Computed values

formula	method	remark	result
gas-phase abstraction Mo(PhMe)2 + CH3 → Mo(cyclo[C(CH2)CHCHCHCHCH])(PhMe) + CH4	PW6B95-D3(BJ)//ωB97X-D3(BJ)	the same calculation in ωB97M-V missed its lab check on transition metals' reaction enthalpies	ΔH of reaction at 298 K -68.1 kJ mol⁻¹
formation of Mo(PF3)5* and NH2* from Mo(NH2)(PF3)5* on the Mo/N-terminated (001) facet of β-phase Mo2N	r²SCAN+rVV10//rev-vdW-DF2	the same calculation in rev-vdW-DF2 missed its lab check; further bonds break past the saddle	activation energy (Ea) relative to the adsorbed reactant state 0.47 eV